Simulation summary

Calculations on orthorhombic RhV (space group Cmmm, #65) with DFT-r2SCAN (remark: doubtful: the cell may not be fully relaxed) yield a shortest distance from V to its first shell of neighbours of 2.331 Å.